crystal, symmetry, case, measured, functional, calculated bandgap [eV]
zinc-blende gallium antimonide, -, -, band gap = 0.7 eV (sphalerite), r²SCAN, 0.39
Cl3I3InSb, P3, at the lattice parameters of BiSbCl3I3, -, r2SCAN+D3(BJ), 2.41
VMoN2, P-6m2, -0.5% biaxial strain in the (0001) plane, -, GGA-PBE, 0.00
RuCuAl2, Cmme, -2.4% uniaxial strain along [100], -, vdW-DF-C09, 0.00
MgCdZnO3, P3m1, -, -, GW (G0W0 from PBE), 2.14
Ga6Se5S, Cm, -, -, HSE06@PBE, 1.60
BiIn2LaO6, P-3m1, -1.6% biaxial strain parallel to (0001), -, GGA-PBEsol, 1.32
ordered WS0.25Se1.75, Cm, "ε_[100] = +3%, uniaxial", -, GFN1-xTB (tight binding), 1.54